Simulation summary

## Sn3SiS8, Bi incorporated on the Sn sublattice (site 2 of 2) in a sheet, substituted fraction x = 1/6
optB86b-vdW results
work function: 6.43 eV

## KMo3Se3 (space group P63/m), P substituting for Se, 1 in 12
r²SCAN+D3(BJ)-ATM results
remark: doubtful
substitution energy: 0.73 eV

## Ru3IrO8 (space group P2/m)
MS2 results
density of states N(E) averaged over approximately E_F ± 0.4 eV: 0.435 states/eV per atom

## Al2B2P3N (space group P3m1)
PET-OMat-S (machine-learned potential) results
bulk elastic modulus: 122 GPa